Formula; Space group; Case; Method; Remark; Result
BiSb2GaTe6; Cm; neutral Vac_Te (site 4 of 6), 30-atom supercell, referenced to the pure elements; rVV10; -; formation energy 0.96 eV
Ti6CuTe2; P-62m; (10-10) facet, slab thickness = 6.1 Å; PET-MAD-S 1.6 (machine-learned potential); -; γ_surf 1.38 J/m^2
SnSi7; Pmm2; -; BLYP; -; calculated energy gap between occupied and unoccupied states 0.137 eV
Hf3Ru4Fe; P4/mmm; neutral Vac_Hf (8-fold site), 32-atom supercell, referenced to the pure elements; DFT-r2SCAN; -; formation energy 5.38 eV
Li4CuNBr2; Immm; (1 0 0) facet, slab thickness = 9.1 Å; HISS+SOC; -; IP 3.94 eV
HfTi2O; Cmmm; (1 0 0) facet, slab thickness = 11.4 Å; DFT-HSE06; -; electron work function 4.04 eV
Mn3Zn2Ga2; C2/m; neutral He_i, 28-atom supercell, referenced to the pure elements; DFT-PBEsol; -; formation energy 3.51 eV
Ti3PtSi4; Pm; Mo_Ti (site 3 of 3), on 1 of 12 sublattice sites; DFT-HSE06; doubtful: it includes the strain energy of another functional's geometry; energy of substitution 0.99 eV
MgHf4N5; I4/m; (1 0 0) facet, slab thickness = 10.6 Å; PET-OMat-S (machine-learned potential); -; γ_surf 1.67 J/m^2
BaCuAg2In; I4mm; -; DFT-PBEsol; -; mean atomic volume 23.4 A^3/atom
Hf5Te4; I4/m; Sn_Hf (13-fold site), on 1 of 15 sublattice sites; optPBE-vdW; doubtful: it includes the strain energy of another functional's geometry; energy of substitution 1.79 eV
Sn2Se3; R-3m; nanosheet, 1L nanosheet; HSE06+D3(BJ); -; calculated band gap Eg 0.00 eV
Y2Cu2GeSn; P3m1; neutral Cu vacancy (7-fold site), 24-atom cell; DFT-HSE06; -; near-Fermi-level density of states (DOS, window half-width ≈ 0.4 eV) 0.180 states/eV per atom
ScOCl; Pmmn; -; r2SCAN+D3(BJ); -; calculated Eg (direct) 4.789 eV
La2Zn2SiGe; C2/m; -; DFT-r2SCAN; -; "ρ 6.174 g cm⁻³; mean NN distance 2.708 Å; cell length a 19.14 Å; lattice parameter b 4.229 Å; lattice parameter c 7.328 Å; lattice angle β of the conventional cell 112.5 deg"
Zr2PtAu3; P4mm; Mo_Zr (next to 6 Au and 4 Pt), on 1 of 8 sublattice sites; WC; -; "near-Fermi-level density of states (DOS, window half-width ≈ 0.4 eV) 0.491 states/eV per atom; spin polarization near EF 4.88 %; total magnetization of the cell 0.857 Bohr magnetons; maximum local spin moment 0.934 Bohr magnetons"
Ni3Sn-type Ni3In; -; Au_In, on 1 of 6 sublattice sites; DFT-PBEsol; -; energy of substitution 0.88 eV
Hg2Zn5S4Se3; Cm; neutral Vac_S (site 2 of 4), cell size N_atoms = 42; DFT-HSE06; -; "calculated largest energy gap near the Fermi level 0.834 eV; calculated energy gap between occupied and unoccupied states 0.834 eV"
Zr3AlN; Cmcm; B substituting for N, 1 in 6; N12; -; near-Fermi-level density of states (DOS, window half-width ≈ 0.4 eV) 0.625 states/eV per atom
RbY2TlS4; P-6m2; (11-20) facet, slab thickness = 6.0 Å; HISS; -; IP 4.79 eV
MnFeCo2Ni6; P21/m; -; DFT-r2SCAN; -; "near-Fermi-level density of states (DOS, window half-width ≈ 0.4 eV) 0.763 states/eV per atom; spin polarization near EF -58.60 %; maximum local spin moment 3.619 Bohr magnetons; excess enthalpy over a mechanical mixture of P21/m MnFe3Ni6 and P21/m MnCo3Ni6 -5.055 meV atom⁻¹"
Mg2Al3InTe8; Pm; -; DFT-r2SCAN; -; conduction-band effective mass 0.21 m_e
CeNi2Si2; I4/mmm; neutral Ce_Ni, 25-atom supercell, referenced to the pure elements; DFT-PBEsol; -; formation energy 3.07 eV
NbPd5Zn; P4/mmm; Al substituting for Zn, 1 in 4; DFT-PBEsol; -; near-Fermi-level density of states (DOS, window half-width ≈ 0.4 eV) 0.221 states/eV per atom
B19 WIr; Pmma; (001) surface, 19.2 Å film; r2SCAN+rVV10; -; calculated band gap Eg 0.00 eV
TiAgCuAl; P4mm; (1 1 0) facet, slab thickness = 4.0 Å; DFT-PBEsol; -; near-Fermi-level density of states (DOS, window half-width ≈ 0.2 eV) 1.064 states/eV per atom
WS3; Pm-3m; -; SOGGA; -; mean atomic volume 24.8 A^3/atom
211 MAX phase Ta2AlC; -; Pt_Al, on 1 of 8 sublattice sites; DFT-r2SCAN; -; near-Fermi-level density of states (DOS, window half-width ≈ 0.4 eV) 0.345 states/eV per atom
Li2InAlSe4; I-42m; neutral Vac_In, cell size N_atoms = 40; AK13; -; "total magnetization of the cell 1 Bohr magnetons; maximum local spin moment 0.293 Bohr magnetons"
La5Pb2O12; C2/m; -; MACE-MPA-0 (machine-learned potential); -; mean atomic volume 16.7 A^3/atom
V2MoCr; P4/mmm; -; DFT-PBEsol; -; mean atomic volume 13.0 A^3/atom
ordered Ta0.625Nb0.375C; R-3m; Hf_Nb (site 2 of 2), Hf doping level: 16.7%; BEEF-vdW; -; near-Fermi-level density of states (DOS, window half-width ≈ 0.4 eV) 0.330 states/eV per atom